Computed values

formula & symmetry & functional & volume per atom [Å^3/atom] \\
\hline
rubidium strontium lead telluride (Rb₂Sr₂PbTe) & P4mm & r2SCAN & 48.5 \\
MoSi₂N₄ & P6₃/mmc & r2SCAN+rVV10 & 10.2 \\
Th₂OCl & P3̄m1 & r2SCAN+rVV10 & 23.0 \\
lutetium silver gold oxide (LuAgAu₂O₄) & P1̄ & vdW-DF3-opt2 & 15.3 \\
Ba3Sc4O9 & I4/mmm & r2SCAN & 15.3 \\
Th-Co-Ni compound ThCo₃Ni₂ & Cmmm & r2SCAN & 14.1 \\
Cs2AgBiBr6 & Fm-3m & r2SCAN & 36.5 \\
Fe2V2O7 & C2/m & PBE & 12.2 \\